Computed values

| formula | symmetry | method | result |
|---|---|---|---|
| ordered Cd0.8Zn0.2Te | I-4 | r2SCAN+rVV10 | compression modulus 44 GPa |
| LuBiO2 | R-3m | DFT (PBEsol) | ΔE_f -2.43 eV per atom |
| Co3As2O6 | Pbam | r2SCAN+U | largest site-resolved magnetic moment 2.50 μ_B; J_s 0.00 T; magnetic energy difference ΔE = E_other − E_FM (lowest-energy other order) -18 meV per magnetic atom |
| La2YO3TeI | P4/nmm | DFT (r2SCAN) | shear modulus μ 24 GPa; Young's modulus (Y) 60 GPa |